DFT results

[PBEsol] interstitial F at the Σ3 (112)[1-10] symmetric tilt grain boundary in L12 Al3Sc, one segregated atom for every 1.64 nm² of boundary (remark: not checked against measurements): energy of the solute at its most stable segregation site minus that at an interstitial site in bulk Al3Sc = -1.03 eV